a 5-atom Ta cluster on Pt(111), lowest form found, unreacted with the surface | r2SCAN+rVV10 (remark: this method missed its lab check; rests on an intact structure that is metastable against reacting with the surface; the program warned about an electronic state) | cluster binding energy per atom vs. separated adatoms on the surface (positive = bound): -0.48 eV | energy cost of splitting off one atom as an isolated adatom: -0.36 eV | per-atom energy with the bulk metal as zero: 0.47 eV | cohesive energy per atom of the adsorbed cluster, including its bonding to the surface, vs. free atoms (positive = bound): 7.83 eV | E_3 + E_2 − E_N (adsorbed clusters, N the total number of atoms): 0.17 eV
amorphous Ga-Zn-O with Ga:Zn = 1:2, Zn atom (bonded to 3 O; to 4 O without the defect; 2.28 Å from the defect) at an O vacancy holding two H (charge 0; as two H on metals; the missing O was bonded to 4 Zn; nearest metals Zn at 1.6 Å, Zn at 1.8 Å, Zn at 2.3 Å, Zn at 2.6 Å and Zn at 3.4 Å) | HSE06 on r2SCAN geometries (remark: such values missed their lab check; a learned potential made the glass) | nuclear quadrupole coupling constant C_Q of ⁶⁷Zn: 46.3 MHz
P substituting for Ni at the coincidence interface of NiAl(110) with N-terminated wurtzite AlN(000-1), substituting on the most open Ni site, one solute atom per 0.93 nm², matched at 8:11 surface cells, rotated by 12.4°, AlN strained by 3.7% and -2.7% | r²SCAN (remark: not checked against measurements; an idealized interface, with no sites tried inside the AlN) | impurity segregation energy with respect to a substitutional lattice site in bulk NiAl (negative if bound): -1.35 eV
NTi [Fm-3m, cubic], antimony diffusing by the vacancy mechanism, N-site species + V_N pair, chemical-potential range cut off by elemental precipitation or spontaneous vacancies, stability against other compounds not imposed | r²SCAN (remark: this method missed its lab check; diffusion in real samples may be far faster) | Ti-rich activation energy for diffusion via equilibrium vacancies: 2.86 eV | N-rich activation energy for diffusion via equilibrium vacancies: 5.07 eV